We ran HSE06+D3(BJ) on a 2D sheet of LiZnCl$_{3}$ [Cmc2$_{1}$, No. 36] (2 layers) and found that its theoretical E$_{g}$^dir is 6.152 eV.
We ran rVV10 on a 2D sheet of bismuth(III) telluride (Bi$_{2}$Te$_{3}$) [Pnma, No. 62] (2 layers) and found that its theoretical E$_{g}$^dir is 0.829 eV. In the lab, bulk Bi2Te3 (R-3m) shows a smallest direct gap of 0.18 eV.
When Mg$_{2}$CdZnTe$_{4}$(11$\bar{2}$0) surface [R3m, No. 160] (9.0 Å film) is calculated with r2SCAN, the theoretical E$_{g}$^dir is 2.515 eV.
We ran HSE12s on Hg$_{2}$ZnTe$_{3}$(11$\bar{2}$0) surface [P3m1, No. 156] (6.7 Å film) and found that its theoretical E$_{g}$^dir is 1.738 eV.